Simulation summary

r2SCAN meta-GGA run on BaPdP (space group P6_3/mmc) finished: atomic volume = 24.4 Å3/atom
r2SCAN+SOC run on AgAuIn4 (space group Amm2) (remark: doubtful: it includes the strain energy of another functional's geometry) finished: energy relative to the P-6m2 ordering = -8.830 meV/atom
DFT (PBEsol) run on SrHfPb2O6 (space group F-43m) finished: formation energy per atom = -2.11 eV per atom
DFT-LDA run on Ca5B3O9F (space group Cm) (remark: doubtful) finished: m_h* (harmonic average over directions) = 2.971 m0